First-principles data

Crystal, Space group, Method, Result
rubidium cesium niobium oxide (Rb₂CsNbO₄), I4̄2m, PBEsol, G_Hill 7.20 GPa; VRH Young's modulus 19.92 GPa; elastic stiffness c11 47.43 GPa; elastic stiffness c12 23.59 GPa; elastic stiffness c13 27.23 GPa
Mg₄ZrTiFe₂Rh₈, I4/mmm, PET-OMat-S (machine-learned potential), volume per atom 14.9 A^3/atom